Calculated properties

crystal  symmetry  system  functional  p-orbital spin population in the atom's PAW sphere [electrons]
alpha-quartz silica  P3_221  F interstitial, charge 0, spin 1/2, about C1 symmetry, nucleus: O with 2 Si at 1.60 to 1.62 Å, 2.57 Å from the atom with the most spin  HSE06  0.029
sapphire (aluminum oxide)  -  C atom occupying an O lattice site adjacent to an O vacancy defect, charge +1, spin 1/2, about C1 symmetry, nucleus: O with 4 Al at 1.86 to 1.99 Å, 2.67 Å from the atom with the most spin  HSE06  0.024